r2SCAN meta-GGA run on Ca3Ni7C2 in R-3m finished: states at the Fermi level per eV per atom of its element (Ca 3d) = 0.096, states at the Fermi level per eV per atom of its element (Ni 3d) = 0.35, states at the Fermi level per eV per atom of its element (C 2p) = 0.24
r2SCAN meta-GGA run on Y3Ru2Rh in P4/mmm finished: states at the Fermi level per eV per atom of its element (Y 4d) = 0.35, states at the Fermi level per eV per atom of its element (Ru 4d) = 0.47, states at the Fermi level per eV per atom of its element (Rh 4d) = 0.34
r2SCAN meta-GGA run on Ca2FeGe2 in C2/m finished: states at the Fermi level per eV per atom of its element (Ca 3d) = 0.095, states at the Fermi level per eV per atom of its element (Fe 3d) = 0.28, states at the Fermi level per eV per atom of its element (Ge 4s) = 0.007, states at the Fermi level per eV per atom of its element (Ge 4p) = 0.12
r2SCAN meta-GGA run on La4Ni3Au in Pmm2 finished: states at the Fermi level per eV per atom of its element (La 5d) = 0.93, states at the Fermi level per eV per atom of its element (La 4f) = 0.094, states at the Fermi level per eV per atom of its element (Ni 3d) = 0.30, states at the Fermi level per eV per atom of its element (Au 5d) = 0.063
r2SCAN meta-GGA run on tetragonal FeHf₂Pd in P4/mmm finished: states at the Fermi level per eV per atom of its element (Hf 5d) = 0.56, states at the Fermi level per eV per atom of its element (Fe 3d) = 0.42, states at the Fermi level per eV per atom of its element (Pd 4d) = 0.18
r2SCAN meta-GGA run on tetragonal NPdTiZr₂ in P4/mmm finished: states at the Fermi level per eV per atom of its element (Zr 4d) = 0.78, states at the Fermi level per eV per atom of its element (Ti 3d) = 1.14, states at the Fermi level per eV per atom of its element (Pd 4d) = 0.31, states at the Fermi level per eV per atom of its element (N 2p) = 0.030
r2SCAN meta-GGA run on Ba3InGaGe2 in Imm2 finished: states at the Fermi level per eV per atom of its element (Ge 4p) = 0.17
r²SCAN+rVV10 run on monoclinic IrPt₃Te₈ in C2/m finished: states at the Fermi level per eV per atom of its element (Pt 5d) = 0.085, states at the Fermi level per eV per atom of its element (Ir 5d) = 0.13, states at the Fermi level per eV per atom of its element (Te 5s) = 0.010, states at the Fermi level per eV per atom of its element (Te 5p) = 0.20